First-principles data

silicon-I, substitutional N dopant paired with O at an interstitial site, charge 0, spin 1/2, about C1 symmetry, nucleus: Si with 4 Si at 2.35 to 2.36 Å, 3.72 Å from the atom with the most spin by DD-PBE0 on HSE06 geometries -> net spin on the atom (in its Voronoi cell) 0.036 electrons